IrIn2, (110) film, about 9 Å thick
functional: DFT-HSE06
remark: doubtful
average DOS within approximately ±0.2 eV of the Fermi level: 0.385 states/eV per atom

Cr2AlC (R-3m)
functional: PBEsol+DMFT
maximum long-time d-shell magnetic moment in the paramagnetic phase: 0.510 μB
largest instantaneous d-shell moment m_inst: 1.963 μB

(0001) BaMo3Te3 surface (P6_3/m, No. 176), t_film = 11.4 Å
functional: DFT-HSE06
calculated electronic band gap: 0.00 eV

Zn2Cd2SSeTe2 (P-4, No. 81)
functional: DFT-r2SCAN
average volume per atom: 27.6 Å3/atom